(112̄0) AlBa₂Zn surface (R3m, No. 160), slab thickness = 6.7 Å / PET-MAD-S 1.6 (machine-learned potential) / surface formation energy 0.50 J/m2
(100) FSSm surface (P4/nmm, No. 129), slab thickness = 7.7 Å / DFT-PBEsol / surface formation energy 0.71 J/m2
(112̄0) AsMnRh surface (P6₃mc, No. 186), slab thickness = 8.1 Å / DFT-r2SCAN (remark: doubtful: it includes the strain energy of another functional's geometry) / surface formation energy 1.17 J/m2
(0001) gold surface (R3̄m, No. 166), slab thickness = 14.3 Å / DFT-r2SCAN / surface formation energy 0.86 J/m2 [observed: Au (Fm-3m): mean surface energy = 1.41 J/m² (at melting point, in vacuum, zero creep)]
(100) CuAl2-type dichromium boride surface, slab thickness = 5.1 Å / DFT-PBEsol / surface formation energy 4.57 J/m2
(100) cadmium selenide surface (Pmmn, No. 59), slab thickness = 6.5 Å / MACE-MPA-0 (machine-learned potential) / surface formation energy 0.25 J/m2
(001) Au₆Cu₅ surface (Immm, No. 71), slab thickness = 17.8 Å / BEEF-vdW (remark: doubtful: it includes the strain energy of another functional's geometry) / surface formation energy 0.91 J/m2
(101) ordered Ta₂Ge₀.₅Si₀.₅ surface (P4/mcc, No. 124), slab thickness = 5.9 Å / BEEF-vdW (remark: doubtful: it includes the strain energy of another functional's geometry) / surface formation energy 2.50 J/m2